Calculated properties

r²SCAN run on Ti4CN [Imma] finished: density = 4.69 g/cm³, energy above competing phases = 37 meV/atom, cohesive energy = 6.26 eV/atom, states at Fermi level = 0.49 per eV per atom
r²SCAN+rVV10 run on Ag2CuAsS4 [I-4] finished: density = 4.85 g/cm³, energy above competing phases = 22 meV/atom, cohesive energy = 3.40 eV/atom
r²SCAN run on Sc3IrB7 [Cmcm] finished: density = 5.97 g/cm³, energy above competing phases = 51 meV/atom, cohesive energy = 6.49 eV/atom, states at Fermi level = 0.22 per eV per atom
r²SCAN run on sodium aluminum oxide NaAlO2 [Pna21] finished: density = 2.78 g/cm³, energy above competing phases = -107 meV/atom, cohesive energy = 5.41 eV/atom; vs lab value: density = 2.693 g/cm³ (β)
r²SCAN run on lutetium palladium silicide LuPd2Si [Pnma] finished: density = 10.23 g/cm³, energy above competing phases = -34 meV/atom, cohesive energy = 5.29 eV/atom, states at Fermi level = 0.30 per eV per atom
r²SCAN+rVV10 run on Ba2Sn2Bi [P4/mbm] finished: density = 6.53 g/cm³, energy above competing phases = 100 meV/atom, cohesive energy = 3.56 eV/atom, states at Fermi level = 0.39 per eV per atom
r²SCAN+rVV10 run on skutterudite Sn3Ir2Te3 finished: density = 9.08 g/cm³, energy above competing phases = -74 meV/atom, cohesive energy = 4.59 eV/atom
r²SCAN+rVV10 run on ordered K1.5Na0.5MoO4 [C2/c] finished: density = 3.32 g/cm³, energy above competing phases = 1 meV/atom, cohesive energy = 5.06 eV/atom
r²SCAN+U run on double perovskite Ba2NiMoO6 finished: density = 6.64 g/cm³, energy above competing phases = -23 meV/atom
r²SCAN run on CaNi2Cu3 intermetallic [Cmmm] finished: density = 6.86 g/cm³, energy above competing phases = -3 meV/atom, cohesive energy = 3.96 eV/atom, states at Fermi level = 0.48 per eV per atom
r²SCAN+rVV10 run on Cu2ZnSiSe2S2 [C2] finished: density = 4.78 g/cm³, energy above competing phases = 8 meV/atom
r²SCAN run on titanium vanadium carbide TiV2C [Cmcm] finished: density = 5.83 g/cm³, energy above competing phases = 89 meV/atom, states at Fermi level = 0.69 per eV per atom